Computed values

Formula & Symmetry & System & Method & Ba–P nearest-neighbour bond length for charge +3 [Å] & off-center displacement of Ba (charge state +3) [Å] & Ba–P nearest-neighbour bond length for charge +1 [Å] & off-center displacement of Ba (charge state +1) [Å] & Ba–P nearest-neighbour bond length for charge 0 [Å] & off-center displacement of Ba (charge state 0) [Å] \\
\hline
zincblende AlP & No. 216 & Ba_Al center & DD-RSH-CAM & 3.00 & 0.98 & 2.88 & 1.08 & 2.81 & 0.91 \\